First-principles data

According to r2SCAN+U, ZnFeO(PO4) (Cc) has a calculated E_gap of 2.5 eV.